OFR2 predicts that Sn₃TeSeI₂ (No. 8) has a mixing energy relative to Sn₃Se₂I₂ and Sn₃Te₂I₂ in the C2/m structure of 2.256 meV atom⁻¹.
r2SCAN+D4 gives LaLuCu2O2Se2 (P4mm) (+2% biaxial strain in the (100) plane) a lowest zone-center optical phonon frequency (negative if imaginary) of 40.49 cm⁻¹, an ε∞ (isotropic average) of 7.304 and a directionally averaged long-wavelength refractive index of 2.703.
DFT (r2SCAN) gives IrSnTe (No. 14) (-4.5% biaxial strain parallel to (001)) a mean biaxial stress (tension positive) of -13.78 GPa.
DFT (r2SCAN) gives MgZn₃Y₂Si₄ (No. 69) an average bond length from Zn to its 8 closest atoms of 2.713 Å.